Simulation summary

La2Zr2Se7 (Fd-3m)
functional: SevenNet-l3i5 (machine-learned potential)
V/N: 29.0 A^3/atom

BaMoAsO6 (P-31m)
functional: PBEsol
V/N: 14.3 A^3/atom